| Compound | Space group | Functional | Remark | Formation energy referenced to the P$\bar{6}$2m phases of ZrCoZn and ZrCoHg [meV per atom] |
|---|---|---|---|---|
| Hg$_{2}$ZnCo$_{3}$Zr$_{3}$ | Amm2 | r²SCAN | doubtful: the reference from which the result counts may be unsound | -35.68 |